Compound, Space group, System, Theory, Remark, Result
Ta2Nb2MoP5, P-6m2, -1.5% uniaxial strain along [11-20], BEEF-vdW, -, "near-Fermi-level density of states (DOS, window half-width ≈ 0.4 eV) 0.311 states/eV per atom"
Ti2RhNiAg2Al2, P4mm, -, DFT-PBEsol, -, "near-Fermi-level density of states (DOS, window half-width ≈ 0.4 eV) 0.573 states/eV per atom; total-energy difference E − E(ordered P-4m2) 61.98 meV atom⁻¹"
molybdenum hemicarbide (Mo2C), Pnma, -, DFT-PBEsol, -, "near-Fermi-level density of states (DOS, window half-width ≈ 0.4 eV) 0.520 states/eV per atom"
Zr6CN4O, C2, -, r²SCAN+SOC, -, "near-Fermi-level density of states (DOS, window half-width ≈ 0.4 eV) 0.292 states/eV per atom"
Ga4Al4AsPSb6, Cm, at 3 GPa, TPSS, -, "near-Fermi-level density of states (DOS, window half-width ≈ 0.4 eV) 0.049 states/eV per atom"
CsMnFeO6, P312, -, DFT-PBEsol, -, "near-Fermi-level density of states (DOS, window half-width ≈ 0.4 eV) 0.396 states/eV per atom; spin polarisation near the Fermi level 30.29 %; maximum site-projected spin moment 1.867 μ_B; total-energy difference E − E(ordered P-31m) -1.142 meV atom⁻¹"
Ir3WO8, Immm, -, DFT (r2SCAN), doubtful, "near-Fermi-level density of states (DOS, window half-width ≈ 0.4 eV) 0.349 states/eV per atom; spin polarisation near the Fermi level 24.07 %"
Mn2Hf2CSi2, I4/mmm, antiferromagnetic order between adjacent (001) planes, DFT-PBEsol, -, "near-Fermi-level density of states (DOS, window half-width ≈ 0.4 eV) 0.665 states/eV per atom; maximum site-projected spin moment 0.760 μ_B; energy relative to the FM-initialized state -1.77 meV per Mn atom"
Hf3C2Sb, P6_3/mmc, +0.75% biaxial strain parallel to (0001), DFT-PBEsol, -, "near-Fermi-level density of states (DOS, window half-width ≈ 0.4 eV) 0.338 states/eV per atom; total energy per atom referenced to zero strain 1.778 meV atom⁻¹; average in-plane stress (tensile positive) 2.518 GPa"
MoAu4, C2/m, -, r²SCAN+SOC, -, "near-Fermi-level density of states (DOS, window half-width ≈ 0.4 eV) 0.559 states/eV per atom; maximum site-projected spin moment 2.124 μ_B; magnitude of the largest atomic orbital magnetic moment 0.030 μ_B"
La8Sb3As2S3, C2/m, under uniaxial strain of -0.5% in the [001] direction, DFT-PBEsol, -, "near-Fermi-level density of states (DOS, window half-width ≈ 0.4 eV) 0.381 states/eV per atom; total energy per atom referenced to zero strain 0.182 meV atom⁻¹; uniaxial stress σ (positive in tension) -0.389 GPa"
TiVRh, P2/c, +3% biaxial strain parallel to (001), DFT (r2SCAN), -, "near-Fermi-level density of states (DOS, window half-width ≈ 0.4 eV) 1.018 states/eV per atom; total energy per atom referenced to zero strain 20.78 meV atom⁻¹; average in-plane stress (tensile positive) 7.529 GPa"
CoPd5, P-62m, spins parallel, DFT-PBEsol, -, "near-Fermi-level density of states (DOS, window half-width ≈ 0.4 eV) 1.402 states/eV per atom; spin polarisation near the Fermi level -52.19 %; maximum site-projected spin moment 2.169 μ_B"
TaTiSi4, P2/c, -, DFT (r2SCAN), -, "near-Fermi-level density of states (DOS, window half-width ≈ 0.4 eV) 0.270 states/eV per atom"
Mo2Re2S7Te, Pm, -, r²SCAN+D3(BJ), -, "near-Fermi-level density of states (DOS, window half-width ≈ 0.4 eV) 0.489 states/eV per atom; G_VRH 33.26 GPa; modulus of elasticity (Hill average) 81.41 GPa; Hill-averaged Poisson ratio 0.224"
VTe5, Cmcm, -, hybrid DFT (HSE06), -, "near-Fermi-level density of states (DOS, window half-width ≈ 0.4 eV) 0.194 states/eV per atom; spin polarisation near the Fermi level 54.92 %; maximum site-projected spin moment 1.835 μ_B"
Mn3Co4Ga, I4_1/amd, -, DFT (r2SCAN), doubtful, "near-Fermi-level density of states (DOS, window half-width ≈ 0.4 eV) 0.766 states/eV per atom"
Ir2Ga5, C2/c, -, HSE12s, -, "near-Fermi-level density of states (DOS, window half-width ≈ 0.4 eV) 0.138 states/eV per atom"
ZrCo6Ge4Si2, P-6m2, -, DFT (LDA), -, "near-Fermi-level density of states (DOS, window half-width ≈ 0.4 eV) 0.707 states/eV per atom"
Sc3C2Ge, P6_3/mmc, -, DFT (LDA), -, "near-Fermi-level density of states (DOS, window half-width ≈ 0.4 eV) 0.585 states/eV per atom"
TaWNb2Si4As4, I4mm, -, DFT-PBEsol, -, "near-Fermi-level density of states (DOS, window half-width ≈ 0.4 eV) 0.281 states/eV per atom; G_VRH 115.2 GPa; modulus of elasticity (Hill average) 283.3 GPa; C11 363.9 GPa; C12 57.14 GPa; C13 95.28 GPa"
LuSc5Se4Te4, P-1, -, DFT-PBEsol, -, "near-Fermi-level density of states (DOS, window half-width ≈ 0.4 eV) 0.413 states/eV per atom"
Al5Te6, C2/m, -, r²SCAN-L, -, "near-Fermi-level density of states (DOS, window half-width ≈ 0.4 eV) 0.285 states/eV per atom"
Mn2Rh5Cu, I4/mmm, at 4 GPa, DFT (r2SCAN), not the ground state, "near-Fermi-level density of states (DOS, window half-width ≈ 0.4 eV) 1.045 states/eV per atom; spin polarisation near the Fermi level -4.77 %; maximum site-projected spin moment 3.600 μ_B"
Ba3Bi2N7, I4/mmm, keeping the Ba3Bi2O7 lattice, DFT-PBEsol, -, "near-Fermi-level density of states (DOS, window half-width ≈ 0.4 eV) 1.051 states/eV per atom"
ZrMo2S8, C2/m, -, DFT (LDA), -, "near-Fermi-level density of states (DOS, window half-width ≈ 0.4 eV) 0.265 states/eV per atom"
Mg4TeSeS10, P-1, -, PBEsol+D3(BJ), -, "near-Fermi-level density of states (DOS, window half-width ≈ 0.4 eV) 0.277 states/eV per atom"
PuCo3, R-3m, -, DFT (r2SCAN), -, "near-Fermi-level density of states (DOS, window half-width ≈ 0.4 eV) 1.642 states/eV per atom; spin polarisation near the Fermi level -9.80 %; maximum site-projected spin moment 4.313 μ_B"
CaMg2Hf9N3, P-3m1, -, v2-sregTM, -, "near-Fermi-level density of states (DOS, window half-width ≈ 0.4 eV) 0.609 states/eV per atom"
Ta2Ni5Pd5, Pmmm, -, MS2, -, "near-Fermi-level density of states (DOS, window half-width ≈ 0.4 eV) 0.817 states/eV per atom"
Nb2Re2S5Te3, P3m1, +1% biaxial strain parallel to (0001), rev-vdW-DF2, -, "near-Fermi-level density of states (DOS, window half-width ≈ 0.4 eV) 0.766 states/eV per atom; total energy per atom referenced to zero strain 1.326 meV atom⁻¹; average in-plane stress (tensile positive) 1.170 GPa"
Hf6Zn4InPb, I4/mmm, "+3% biaxial strain in the (001) plane, other dimensions held", DFT-PBEsol, -, "near-Fermi-level density of states (DOS, window half-width ≈ 0.4 eV) 0.797 states/eV per atom; total energy per atom referenced to zero strain 24.11 meV atom⁻¹; average in-plane stress (tensile positive) 6.385 GPa"